Crystal, Case, Functional, Remark, Result
hydrogen-terminated Si(110) surface, "reaction GaCl3(g) + H* → GaCl2* + HCl(g) (exchange with a surface group; the two bonds swap partners) at a surface Si atom, 1.25 nm² cell", ωB97M-V//r2SCAN+rVV10 with a CCSD(T) cluster correction, not checked against measurements, adsorption energy before reaction (negative if bound) -0.58 eV
amorphous SiO2 with 4.1 OH per nm², "reaction O-H* + SiMe(OMe)3 → O-SiMe(OMe)2* + MeOH (first ligand exchange), 1.45 nm² cell", r2SCAN+rVV10, not checked against measurements; one patch of a glass that a learned potential made, "reactant adsorption energy (negative if bound) -1.26 eV; reaction energy after byproduct desorption, relative to the separated reactants -0.82 eV; final-state energy with the by-product desorbed, referenced to the isolated reactants (best site found) -0.90 eV; energy of reaction with all products still adsorbed, relative to the isolated reactants -1.20 eV; energy of desorption of the volatile reaction product 0.38 eV"